Calculated properties

AuPd2Mg3H3 (space group P2/m) / r²SCAN / net spin moment: 0.0 Bohr magnetons per atom
thallous triiodide (TlI3) (space group C2/m) / HSE / calculated E_gap: 1.6 eV